Computed values

We ran DFT-r2SCAN on a Zn atom (bonded to 3 O; to 4 O without the defect; 1.44 Å from the defect) at an O vacancy (charge 0; the missing O was bonded to 2 In and 2 Zn; nearest metals Zn at 1.4 Å, In at 1.8 Å, Zn at 1.9 Å, In at 2.5 Å and In at 3.5 Å) in amorphous In-Ga-Zn oxide (In:Ga:Zn = 2:1:3) (remark: not checked against measurements; a learned potential made the glass; with the core hole its sign may differ) and found that its initial-state Zn 1s core-level shift (CLS) from the mean Zn binding energy in the defect-free film is 0.81 eV and its Zn 1s binding energy shift in the initial-state approximation, relative to the same atom without the defect is 0.93 eV. When the calcium–calcium complex (Ca(Al)–Ca(Al)) in w-aluminium nitride (in its lowest form at each charge) is calculated with DFT-HSE06 (remark: not checked against measurements), the algebraically smallest eigenvalue of Pij, the elastic dipole tensor, in the 0 charge state (positive if the crystal expands) is 24.4 eV, the P2 (q = 0), elastic dipole tensor eigenvalue with P1 ≤ P2 ≤ P3 (positive for expansion) is 35.4 eV and the P1 in the 0 charge state (elastic dipole principal values ordered P1 ≥ P2 ≥ P3, positive for dilatation of the crystal) is 36.9 eV. We ran PBEsol on r²SCAN geometries on dissolved Rh in ZrN in Fm-3m (rich limits set by the pure elements or spontaneous vacancies, ignoring other compounds) (remark: not checked against measurements) and found that its equilibrium Ea for interstitial diffusion from the ground-state site, Zr-rich is 5.89 eV and its equilibrium Ea for interstitial diffusion from the ground-state site, N-rich is 7.09 eV. We ran HSE06+D3(BJ)//r²SCAN+rVV10 on one adsorbed O atom on the bare (110) surface of GaAs (remark: not checked against measurements) and found that its Ead, free-atom reference (negative for exothermic adsorption) is -4.147 eV. When planar-constrained hexagonal h-Al0.67Sc0.33N with 4.17% of the cations replaced by Mg and 4.17% by Si (stress-free, one quasi-random Al28Sc16Si2Mg2N48 cell) is calculated with HSE06 on r²SCAN+rVV10 geometries (remark: this method missed its lab check), the calculated E_gap (counting any defect levels) is 2.82 eV. We ran HSE06-D3(BJ)//r²SCAN+rVV10 on the etch step (*Si)(*SiH)SiF2 + F2(g) → (*Si)SiF3 + *SiHF (F2 breaking the Si-Si chain bond; once the site has reacted with 1 HF) on Si(110):H (1 H per top Si) (1.25 nm² cell) (remark: its k-points omit Γ, so the gap may be too wide; the molecule's second half may instead land elsewhere or escape) and found that its calculated thin-slab band gap including surface states with the products adsorbed is 2.50 eV. We ran rev-vdW-DF2 on CO adsorbed on Mo(110) precovered with 11.6 C per nm² (1.12 nm² cell) (remark: this method missed its lab check on clean surfaces; the surface itself rearranges; the layer rearranges into a lower form than its reference; the search may have missed a lower arrangement of the layer; may include a further rebuilding of the surface) and found that its E_ads (negative if bound) is -1.80 eV and its adsorption energy penalty vs. the clean surface (positive = weaker binding) is 0.17 eV. When dissociation of adsorbed SiCl2CH3 into adsorbed CH3 and SiCl2 on the (110) surface of tetragonal MoSi2, Mo/Si-terminated is calculated with RPBE//rev-vdW-DF2 (remark: not checked against measurements), the ΔE_rxn (species adsorbed separately) is 0.57 eV.